Q: What does HSE06 give for MgCdGe2P4 (I-4) (remark: doubtful: it includes the strain energy of another functional's geometry)?
A: The formation energy referenced to the I-42d phases of MgGeP₂ and CdGeP₂ is -2.584 meV per atom.